At the DD-r2SCAN + one-dimensional multiphonon theory with HSE06 coupling level, a defect pair of zinc replacing aluminum and hydrogen at an interstitial site in corundum (Al$_2$O$_3$) (net magnetization 1 μB (q = -1), 0 μB (q = -2)) (remark: one charge is never the lowest (negative U); the pair isn't bound at some charges; such values missed their lab check badly, and real capture can be far faster) shows a direct MPE electron capture cross section at 300 K (initial charge -1) of 1.6e-18 cm².